Simulation summary

[band alignment (HSE06, as a correction to r2SCAN+rVV10)] Ga2MgSiN4 (110) surface (Pmn2_1), against: InP (remark: about 0.6 eV less on a face of like energy): HSE06 conduction band offset relative to InP for the most stable surface = 2.47 eV